Calculations on Ge2HfN4 (space group Pm) ((010)-plane biaxial strain: +1.5%) with DFT-PBEsol yield a calculated band gap E_g of 1.42 eV.
With PBE+U, we obtain for cubic elpasolite Cs2NaGdF6 a total magnetic moment per atom of 0.70 Bohr magnetons per atom.
Calculations on HfRuN2 (space group P-6m2) with DFT-PBE (remark: doubtful) yield a formation energy of -0.19 eV/atom.
With DFT-PBE, we obtain for PbNi3SnS2 (space group R-3m) ((0001)-plane biaxial strain: -1.2%) a cell parameter a of 5.458 Å, a unit-cell parameter c of 14.14 Å, a density ρ of 7.731 g/cm^3, a nearest-neighbor distance averaged over all atoms of 2.364 Å, a distance from tin to the closest atom in its first coordination shell of 2.729 Å and a longest Sn–X distance (X = first-shell neighbor) of 2.729 Å.
Calculations on BaSrZr2O6 (space group Pmm2) (uniaxial strain ε = -1.5% along [010]) with MACE-MPA-0 (machine-learned potential) yield a mean atomic volume of 15.0 Å^3/atom.
Calculations on W4S7Te (space group P3m1) (uniaxial strain ε = -3% along [11-20]) with PBE+D3(BJ) yield a cell parameter a of 3.183 Å, a unit-cell parameter c of 24.77 Å, a density ρ of 8.465 g/cm^3, a nearest-neighbor distance averaged over all atoms of 2.422 Å, a distance from tungsten to the closest atom in its first coordination shell of 2.386 Å and a longest W–X distance (X = first-shell neighbor) of 2.717 Å.
With DFT-HSE06, we obtain for HfZrTi2O8 (space group I-4) (+2.4% biaxial strain in the (001) plane) a calculated band gap E_g of 4.61 eV.
With DFT-PBE, we obtain for AgMgSb (space group P4/nmm) (cell parameters taken from KMgSb) (remark: doubtful) a density of electronic states g(E) within roughly 0.2 eV on either side of the Fermi level of 0.206 states/eV per atom.